Calculated properties

NaAlH<sub>3</sub>BP<sub>2</sub>O<sub>10</sub> in C2/c, #15
functional: r2SCAN meta-GGA
K<sub>0</sub>: 74 GPa

Sc<sub>4</sub>GeSiC in Cmcm, #63
functional: r2SCAN meta-GGA
K<sub>0</sub>: 98 GPa

Y2Pt4Al3Ge in P-4m2
functional: r2SCAN meta-GGA
K<sub>0</sub>: 144 GPa

Sc<sub>2</sub>RhPd in Fm-3m, #225
functional: r2SCAN meta-GGA
K<sub>0</sub>: 135 GPa

Ba2GeO4 in Pna21
functional: r2SCAN meta-GGA
K<sub>0</sub>: 66 GPa

ZrIn3 in I4/mmm
functional: r2SCAN meta-GGA
K<sub>0</sub>: 84 GPa

Pr<sub>3</sub>ReO<sub>8</sub> in P2<sub>1</sub>/c, #14
functional: r2SCAN meta-GGA
K<sub>0</sub>: 140 GPa

La<sub>2</sub>NiBi<sub>4</sub> in P-4m2, #115
functional: r2SCAN+rVV10
K<sub>0</sub>: 63 GPa

Rh2IrGa3 in P4/mmm
functional: r2SCAN meta-GGA
K<sub>0</sub>: 222 GPa

CuAl in Pnma, #62
functional: r2SCAN meta-GGA
K<sub>0</sub>: 124 GPa

Zr<sub>2</sub>Ge in I4/mmm, #139
functional: r2SCAN meta-GGA
K<sub>0</sub>: 124 GPa

NaPd<sub>3</sub>Ge<sub>2</sub> in Imma, #74
functional: r2SCAN meta-GGA
K<sub>0</sub>: 103 GPa